crystal & space group & system & functional & remark & conduction-band effective mass [m₀] \\
\hline
HfSiC$_2$ & P3m1 & - & DFT-r2SCAN & - & 0.76 \\
ordered Hf$_{0.5}$Ti$_{0.5}$O$_2$ & R$\bar{3}$m & - & DFT-PBEsol & - & 0.96 \\
Ba$_3$Ti$_2$ZrO$_9$ & Cmmm & - & revTPSS & - & 0.63 \\
AlB$_4$N$_5$ & R3m & +1% biaxial strain in the (10-10) plane & GFN1-xTB (tight binding) & - & 2.87 \\
ordered Sn$_{0.5}$Ge$_{0.5}$N & Ima2 & +0.5% biaxial strain in the (001) plane & DFT-PBEsol & - & 0.26 \\
vacancy-ordered double perovskite cesium tellurium chloride & - & -1% biaxial strain in the (001) plane & DFT (LDA) & - & 0.61 \\
ordered Cd$_{0.25}$Mg$_{0.25}$Zn$_{0.5}$Se & P$\bar{4}$2m & - & PBE+D3(BJ) & - & 0.11 \\
ScTaPd2Pb2 & R3m & - & DFT-PBE & - & 0.75 \\
RbAgSe & F$\bar{4}$3m & - & DFT-PBE & - & 0.08 \\
ferroelectric lithium tantalate & - & +1% uniaxial strain along [11-20] & DFT-PBE & doubtful & 0.97 \\
ordered Al$_{0.5}$Ga$_{0.5}$As$_{0.5}$P$_{0.5}$ & Pmm2 & -1.2% biaxial strain in the (010) plane & DFT-r2SCAN & - & 0.36 \\
ordered Cd$_{0.75}$Zn$_{0.25}$Te & Cm & +3% biaxial strain in the (001) plane, other dimensions held & GLLB-SC & - & 0.08 \\
La3YO6 & Pm & -0.5% biaxial strain in the (001) plane & SCAN & - & 1.23 \\
InHfN$_2$F & P$\bar{6}$m2 & - & DFT-PBE & - & 0.09 \\
ordered NaCl$_{0.8}$Br$_{0.2}$ & I4/mmm & - & PBE+D3(BJ) & - & 0.38 \\
ordered PbS$_{0.25}$Se$_{0.5}$Te$_{0.25}$ & R3m & - & DFT (LDA) & doubtful & 0.12 \\